Computed values

We ran PBEsol+DMFT on Al2Pt3Mn (space group P4/mmm) and found that its largest lasting moment of a d shell in the paramagnet is 3.875 μB and its largest instantaneous moment of a d shell is 3.974 μB.
When In substituting for Mn in BaSrMnO4 (space group I4mm) (1 in 4) is calculated with PBEsol+DMFT, the largest lasting moment of a d shell in the paramagnet is 2.907 μB and the largest instantaneous moment of a d shell is 3.136 μB.
We ran PBEsol+DMFT on Pb substituting for Bi in NiBi2 (space group Pa-3) (1 in 16) and found that its largest lasting moment of a d shell in the paramagnet is 0.048 μB and its largest instantaneous moment of a d shell is 0.963 μB.
We ran PBEsol+DMFT on the Fe_Zn defect in ZnBa2O3 (space group C2/c) (1 of 4 replaced) and found that its largest lasting moment of a d shell in the paramagnet is 3.799 μB and its largest instantaneous moment of a d shell is 3.829 μB.
When Cd substituting for Cu in Ni3CuO (space group Pm-3m) (1 in 8) is calculated with PBEsol+DMFT, the largest lasting moment of a d shell in the paramagnet is 0.243 μB and the largest instantaneous moment of a d shell is 1.017 μB.
We ran PBEsol+DMFT on the neutral V_Sr defect in CuSr2O2Cl2 (space group I4/mmm) (supercell of 35 atoms) and found that its largest lasting moment of a d shell in the paramagnet is 0.383 μB and its largest instantaneous moment of a d shell is 0.890 μB.
We ran PBEsol+DMFT on Mn substituting for V in Zr2VCN2 (space group P3m1) (1 in 4) and found that its largest lasting moment of a d shell in the paramagnet is 2.861 μB and its largest instantaneous moment of a d shell is 3.220 μB.
We ran PBEsol+DMFT on HgCuO2 (space group C2/m) and found that its largest lasting moment of a d shell in the paramagnet is 0.811 μB and its largest instantaneous moment of a d shell is 0.929 μB.
We ran PBEsol+DMFT on a freestanding sheet of Ni2TaTe2 (space group Pnma) (2-layer) and found that its largest lasting moment of a d shell in the paramagnet is 0.066 μB, its largest instantaneous moment of a d shell is 1.015 μB and its mass enhancement of the quasiparticles is 1.179.
We ran PBEsol+DMFT on Pd3Fe(11-20) surface (space group R-3m) (thickness t = 4.1 Å) and found that its largest lasting moment of a d shell in the paramagnet is 3.023 μB and its largest instantaneous moment of a d shell is 3.116 μB.
We ran PBEsol+DMFT on the neutral C_Cd defect in CoCdC2O6 (space group R-3) (supercell of 40 atoms) and found that its largest lasting moment of a d shell in the paramagnet is 2.900 μB and its largest instantaneous moment of a d shell is 2.920 μB.
When K2V2HF3Cl4 (space group Fmmm) is calculated with PBEsol+DMFT, the largest lasting moment of a d shell in the paramagnet is 2.012 μB and the largest instantaneous moment of a d shell is 2.194 μB.
When MoTaO4 (space group I41md) is calculated with PBEsol+DMFT, the largest lasting moment of a d shell in the paramagnet is 0.325 μB, the largest instantaneous moment of a d shell is 1.642 μB and the mass enhancement of the quasiparticles is 1.293.
When Mo substituting for Fe in ScMnFe4 (space group F-43m) (25% Mo) is calculated with PBEsol+DMFT, the largest lasting moment of a d shell in the paramagnet is 3.586 μB and the largest instantaneous moment of a d shell is 3.746 μB.
When the neutral V_H defect in NiSrH6 (space group R-3m) (supercell of 32 atoms) is calculated with PBEsol+DMFT, the largest lasting moment of a d shell in the paramagnet is 0.267 μB and the largest instantaneous moment of a d shell is 0.949 μB.
When Co3Ta(100) surface (space group I4/mmm) (thickness t = 7.2 Å) is calculated with PBEsol+DMFT, the largest lasting moment of a d shell in the paramagnet is 1.051 μB, the largest instantaneous moment of a d shell is 1.676 μB and the mass enhancement of the quasiparticles is 2.118.
We ran PBEsol+DMFT on VP4 (space group C2/m) and found that its largest lasting moment of a d shell in the paramagnet is 0.478 μB, its largest instantaneous moment of a d shell is 1.899 μB and its mass enhancement of the quasiparticles is 1.470.
When the neutral V_Co defect in Co2CrTi (space group P4/mmm) (supercell of 32 atoms) is calculated with PBEsol+DMFT, the largest lasting moment of a d shell in the paramagnet is 3.289 μB and the largest instantaneous moment of a d shell is 3.591 μB.
When Sn2VS6 (space group R-3) is calculated with PBEsol+DMFT, the largest lasting moment of a d shell in the paramagnet is 0.581 μB, the largest instantaneous moment of a d shell is 1.836 μB and the mass enhancement of the quasiparticles is 1.452.
When the (11-20) surface of Co2Ag2Cu (space group R3m) (4.0 Å film) is calculated with PBEsol+DMFT, the largest lasting moment of a d shell in the paramagnet is 1.822 μB and the largest instantaneous moment of a d shell is 1.937 μB.
We ran PBEsol+DMFT on MnSc2Mg2S6(110) surface (space group C2/m) (thickness t = 5.2 Å) and found that its largest lasting moment of a d shell in the paramagnet is 4.775 μB and its largest instantaneous moment of a d shell is 4.798 μB.
When Co3V(0001) surface (space group P63/mmc) (thickness t = 12.0 Å) is calculated with PBEsol+DMFT, the largest lasting moment of a d shell in the paramagnet is 0.454 μB, the largest instantaneous moment of a d shell is 1.919 μB and the mass enhancement of the quasiparticles is 1.609.
We ran PBEsol+DMFT on the neutral Y_Co defect in Ni8Co4Y (space group C2/m) (supercell of 26 atoms) and found that its largest lasting moment of a d shell in the paramagnet is 0.917 μB and its largest instantaneous moment of a d shell is 1.608 μB.
We ran PBEsol+DMFT on fct PtCo and found that its largest lasting moment of a d shell in the paramagnet is 1.238 μB and its largest instantaneous moment of a d shell is 1.785 μB.